Simulation summary

- alpha-SrSiO₃: DFT-r2SCAN lowest optical phonon at the zone centre (negative if imaginary) 89.43 cm⁻¹
- Sc₂TaPt₃ [Immm, No. 71]: HISS lowest optical phonon at the zone centre (negative if imaginary) 66.28 cm⁻¹
- CuBiIn₄ [P4/mmm, No. 123]: WC density of states within about 0.4 eV of the Fermi level 0.411 states/eV per atom
- Ba₄SeTe₃ [Cmmm, No. 65], +1.6% biaxial strain in the (001) plane, other dimensions held: DFT-PBEsol energy relative to the unstrained cell 4.876 meV/atom, mean in-plane stress, positive in tension 1.173 GPa